Formula & Symmetry & System & Functional & Remark & Result \\
\hline
Y$_{3}$CoAl$_{3}$Sn$_{2}$ (10-10) & P-62m, no. 189 & 12.4 Å film & r2SCAN+rVV10 & - & vacuum work function 3.5 eV \\
Ga$_{3}$AlPAs$_{3}$ & Pmm2, no. 25 & - & DFT (PBEsol) & - & volume 22 Å3/atom \\
gersdorffite-P213 (NiAsS) & - & Ni$_\text{As}$[0], 24-atom cell & PBEsol+DMFT & - & largest persistent d-electron local moment in the paramagnet 0.553 μ_B; largest instantaneous d-shell magnetic moment 1.063 μ_B \\
CdBr$_{2}$ & - & two-dimensional (2D) nanosheet & DFT (PBEsol) & - & ionization potential (IP) 7.2 eV \\
ScNiGe & Pnma & - & DFT-LDA & - & near-Fermi-level density of states (DOS, window half-width ≈ 0.4 eV) 0.535 states/eV per atom \\
Al$_{3}$PAs$_{2}$ & P6$_{3}$mc, no. 186 & - & r2SCAN+D3(BJ) & - & harmonic mean of the directional hole effective masses 0.363 m_0 \\
Hf$_{2}$O & Pnnm, no. 58 & - & SevenNet-l3i5 (machine-learned potential) & - & formation energy from the elements -1.7 eV/atom \\
GaBP2 & P3m1 & - & DFT (PBEsol) & doubtful: the gap is so narrow that the bands may be crossed or inverted & calculated lowest direct band-gap energy E$_{dir}$ 0.432 eV \\
UBi2 & P4/nmm & (100) surface, 4.4 Å film & DFT (PBEsol) & not the ground state; doubtful & near-Fermi-level density of states (DOS, window half-width ≈ 0.2 eV) 2.655 states/eV per atom \\
La2Si2O7 & C2/m & (110) surface, 17.0 Å film & r2SCAN meta-GGA & - & calculated band gap 4.6 eV \\
YPtNi & P-62m & (10-10) surface, 5.9 Å film & r2SCAN+rVV10 & doubtful: it includes the strain energy of another functional's geometry & specific surface energy 2.0 J/m2 \\
In4Al2P3Sb2As & R3 & - & PET-OMAD-S (machine-learned potential) & - & volume 27 Å3/atom \\
NiTi (100) & Pnma, no. 62 & 10.2 Å film & v2-sregTM & - & near-Fermi-level density of states (DOS, window half-width ≈ 0.2 eV) 1.035 states/eV per atom \\
NbPtSi (010) & Pnma, no. 62 & 7.6 Å film & HISS & doubtful: it includes the strain energy of another functional's geometry & specific surface energy 2.7 J/m2 \\
Pt$_{3}$Pd$_{3}$Ge$_{2}$Si & P-6, no. 174 & - & SevenNet-l3i5 (machine-learned potential) & - & bulk modulus K 168 GPa \\
Hg$_{2}$SSe & P3m1, no. 156 & S$_\text{Se}$[0], 36-atom cell, from the pure elements & DFT (PBEsol) & - & formation energy E$_{f}$ 0.0 eV \\